CaZnRuSi2 in I-4m2 was studied in r²SCAN-L, where its near-Fermi-level density of states (DOS, window half-width ≈ 0.2 eV) equals 0.518 states/eV per atom. Within DFT-PBEsol, Pt5SiP in P4/mmm is found to have a near-Fermi-level density of states (DOS, window half-width ≈ 0.2 eV) of 0.427 states/eV per atom, an arithmetic mean of the Voigt and Reuss shear moduli of 31.65 GPa, a modulus of elasticity (Hill average) of 91.05 GPa, an elastic constant C11 of 286.1 GPa, an elastic constant C12 of 278.4 GPa and an elastic constant C13 of 187.6 GPa. Within DFT-HSE06, Ta2NbIn in P4/mmm is found to have a near-Fermi-level density of states (DOS, window half-width ≈ 0.2 eV) of 0.407 states/eV per atom. Mn2FeSi in F-43m was studied in DFT (LDA) (remark: not the ground state; doubtful), where its near-Fermi-level density of states (DOS, window half-width ≈ 0.2 eV) equals 0.504 states/eV per atom, its Fermi-surface average of v_F equals 1.569 10⁵ m/s, its spin polarisation near the Fermi level equals 69.02 % and its largest on-site spin moment equals 2.440 μ_B.